Computed values

Compound; Space group; System; Functional; Remark; Result; observed
Cr8MnNi3; C2/m; -; DFT-r2SCAN; -; volume per atom 12.4 Å3/atom; -
K3Fe2Co10As36; P-1; -; DFT-r2SCAN; -; "G-modulus 97 GPa; modulus of elasticity in tension 229 GPa"; -
NiTcAsO7; P-3; -; r2SCAN+U+rVV10; -; enthalpy of formation -1.44 eV per atom; -
ZnBe3Te4; I-42m; -; r2SCAN+rVV10; -; "density ρ 5.27 g/cc; energy above the convex hull of competing phases 10 meV/atom; atomisation energy per atom 3.39 eV per atom"; -
BaRu4P3; P4/mmm; -; a learned potential, on slabs that it relaxed and DFT didn't; -; "mean surface energy γ of the equilibrium morphology (slabs relaxed by ML force field, not by DFT) 1.56 J m⁻²; area fraction of the dominant facet family in the Wulff shape (MLIP-relaxed slabs, no DFT relaxation) 30 %; Wulff shape flatness (MLIP-relaxed slabs, no DFT relaxation) 1.54; Wulff shape elongation (MLIP-relaxed slabs, no DFT relaxation) 1; Wulff shape sphericity (MLIP-relaxed slabs, no DFT relaxation) 0.93"; -
Tb2Tc3Ga; P63/mmc; (0001) surface; RPBE; -; "DFT (RPBE) adsorption energy for O* -0.89 eV; DFT (RPBE) adsorption energy for N* -1.32 eV; DFT-RPBE ΔΔE_ads(N − O) -0.43 eV"; -
TaRe; Pm-3m; -; DFT-r2SCAN; -; enthalpy of formation -0.51 eV per atom; -
xifengite (Fe5Si3); -; (0001) surface; DFT-r2SCAN; -; surface energy per unit area 1.84 J m⁻²; -
In2SeS2; Fddd; -; DFT-r2SCAN; -; "G-modulus 28 GPa; modulus of elasticity in tension 72 GPa"; -
Bi2SeS2; Pnma; -; r2SCAN+rVV10; -; enthalpy of formation -0.44 eV per atom; -
Mn7O8; Fm-3m; -; r2SCAN+U; -; enthalpy of formation -1.97 eV per atom; -
ScGaO3; Pnma; (102) surface, against: SiC; HSE06, as a correction to r2SCAN; about 0.6 eV less on a face of like energy; "HSE06 ionisation potential (IP) 8.53 eV; electron affinity (EA) from the HSE06 hybrid functional 2.31 eV"; -
ReAu11Bi6Sb12Te6; P-3; (10-11) surface; the study of adsorption in HSE06+D4 (starting from r2SCAN's structures); -; "COOH adsorption energy (HSE06+D4) -1.16 eV; HSE06-D4 relative adsorption energy ΔΔE_ads(COOH − HCOO) 0.16 eV; HCOO adsorption energy (HSE06+D4) -1.32 eV"; -
ZnV7O17; P-1; -; DFT-r2SCAN; -; theoretical band gap 0.94 eV; -
Sr3Mg4Si4; I4/mmm; -; DFT-r2SCAN; -; enthalpy of formation -0.43 eV per atom; -
LiScTe2; R-3m; (0001) surface, slab: large; the study of adsorption in HSE06 (starting from r2SCAN+rVV10's structures); -; E_ads of CO (HSE06) -0.26 eV; -
Na12Nb4O15(O2); Cm; -; DFT-HSE06; -; enthalpy of formation -2.16 eV per atom; -
LiAlSnSiN4; I-4; -; DFT-r2SCAN; -; "density ρ 4.44 g/cc; energy above the convex hull of competing phases 49 meV/atom; atomisation energy per atom 4.96 eV per atom"; -
Li8MgNi; P4mm; -; DFT-r2SCAN; -; K0 17 GPa; -
tetragonal Fe2B; -; -; DFT-r2SCAN; -; enthalpy of formation -0.24 eV per atom; formation enthalpy -71.2 kJ/mol, or -0.246 eV/atom (tetragonal)
BaV4C4; Cmmm; -; DFT-r2SCAN; -; net magnetic moment μ 0.00 μ_B/atom; -
ZnUO4; P2/c; -; DFT-r2SCAN; -; ε∞ (r2SCAN) 5.89; -
ZrGe8Si3Se24; C2; (201) surface; r2SCAN+rVV10; perhaps lowered by a distortion; surface energy per unit area 0.57 J m⁻²; -
AgAu2TaSe4; P-42m; -; DFT-HSE06; -; theoretical band gap 1.52 eV; -